| formula | space group | system | theory | V_Na hopping barrier E_mig for the easiest percolating pathway [eV] |
|---|---|---|---|---|
| tetragonal NaPO3 | I4_1/a | ion: Na, by: vacancy, directions: 1 | r2SCAN (on a learned potential's structures, which DFT didn't relax again where its forces were small, with any size correction from that potential's own relaxations) | 0.45 |